## pyrite-type GeN2 in Pa-3, #205, (110) slab, 8.3 Å film
TPSS results
work function Φ: 4.98 eV

## La3RhAu in Cmcm, (110) surface, 11.7 Å film
r2SCAN+SOC results
work function Φ: 2.83 eV

## Heusler ScNi2Ga, (110) slab, 8.4 Å film
DFT-PBEsol results
work function Φ: 3.86 eV

## EuIn4, slab model of the (110) surface, about 9 Å thick, with Tl for the outermost In
hybrid DFT (HSE06) results
work function Φ: 3.53 eV

## InGa3AsSb3 in Cm, (010) surface, 8.3 Å film
DFT (r2SCAN) results
work function Φ: 4.47 eV

## monoclinic ScPdAu4 in C2/m, #12, (010) slab, 17.3 Å film
hybrid DFT (HSE06) results
work function Φ: 4.71 eV

## monoclinic Ta3Nb8 in C2/m, #12, (001) slab, 12.4 Å film
r2SCAN+SOC results
work function Φ: 3.77 eV

## tetragonal Ca3Pd2Au in P4/mmm, #123, (110) slab, 7.4 Å film
hybrid DFT (HSE06) results
work function Φ: 3.13 eV

## tetragonal Ti2Fe in I4/mmm, #139, (101) slab, 8.4 Å film
r2SCAN+rVV10 results
work function Φ: 3.28 eV

## hexagonal tungsten dinitride in P6422, #181, (11-20) slab, 9.7 Å film
HISS+SOC results
work function Φ: 5.65 eV

## tetragonal Ge2C in I41/amd, #141, (110) slab, 7.4 Å film
HISS results
work function Φ: 5.39 eV

## hexagonal FePt2 in P-62m, #189, (10-10) slab, 19.1 Å film
hybrid DFT (HSE06) results
work function Φ: 4.92 eV

## Au3Cu2, slab model of the (001) surface, about 13 Å thick ({111} on the underlying tetragonal axes), with Pd for the outermost Au
hybrid DFT (HSE06) results
work function Φ: 4.64 eV

## hexagonal NbInS2 in P-6m2, #187, (11-20) slab, 8.2 Å film
hybrid DFT (HSE06) results
work function Φ: 4.11 eV

## tetragonal ordered Ba0.8Sr0.2Au in P4/mmm, #123, (110) slab, 5.5 Å film
DFT-PBEsol results
work function Φ: 2.23 eV

## Sc2InN, slab model of the (10-10) surface, about 14 Å thick (on the ordered crystal's own axes), with Tl for the outermost In
HISS results
work function Φ: 3.39 eV

## hexagonal AuAg in P-6m2, #187, (11-20) slab, 7.1 Å film
WC results
work function Φ: 4.75 eV

## tetragonal Rh3Ni4 in I4/mmm, #139, (001) slab, 12.2 Å film
DFT-PBEsol results
work function Φ: 5.28 eV

## monoclinic Ca2Pd2Bi in C2/c, #15, (010) slab, 8.5 Å film
hybrid DFT (HSE06) results
work function Φ: 3.49 eV

## orthorhombic Ti3V in Cmcm, #63, (110) slab, 10.8 Å film
DFT (LDA) results
work function Φ: 3.63 eV

## tetragonal Ru2IrSi3 in P4/mmm, #123, (110) slab, 8.3 Å film
DFT-PBEsol results
work function Φ: 4.98 eV

## monoclinic Ba2Ca3Ag2 in C2/m, #12, (001) slab, 8.8 Å film
rev-vdW-DF2 results
work function Φ: 2.63 eV

## orthorhombic La3PdGe3 in Imm2, #44, (100) slab, 10.6 Å film
hybrid DFT (HSE06) results
work function Φ: 2.94 eV

## orthorhombic TaNb2 in Cmmm, #65, (010) slab, 6.9 Å film
DFT (r2SCAN) results
work function Φ: 4.77 eV

## tetragonal TaPd5Al4 in P4/mmm, #123, (101) slab, 11.6 Å film
DFT (r2SCAN) results
work function Φ: 4.34 eV

## Ni2CuAl in Pmmm, (110) surface, 6.2 Å film
DFT-PBEsol results
work function Φ: 4.92 eV

## Sc3PdGa2, slab model of the (101) surface, about 9 Å thick ({310} on the underlying cubic axes), with Al for the outermost Ga
DFT (r2SCAN) results
work function Φ: 3.51 eV

## Ca2Pd2Au3 in C2/m, (001) surface, 19.2 Å film
HISS results
work function Φ: 4.20 eV

## tetragonal Nb8Au in I4/mmm, #139, (100) slab, 19.3 Å film
hybrid DFT (HSE06) results
work function Φ: 3.77 eV

## Sr2PdAg in P21/m, (010) surface, 6.9 Å film
TASK results
work function Φ: 2.23 eV

## CrMn2Ni in P4/mmm, (110) surface, 4.1 Å film
optB88-vdW results
remark: doubtful
work function Φ: 4.52 eV

## tetragonal Sr5AgZn4 in P4/mmm, #123, (101) slab, 14.9 Å film
DFT-PBEsol results
work function Φ: 3.06 eV